Calculated properties

We ran hybrid DFT (HSE06) on Sc2BiSb in P-6m2 (remark: doubtful: it includes the strain energy of another functional's geometry) and found that its formation energy per atom is -1.0 eV per atom. When SiNiGe in Pnma is calculated with LAK (remark: doubtful: it includes the strain energy of another functional's geometry), the formation energy per atom is 0.1 eV per atom.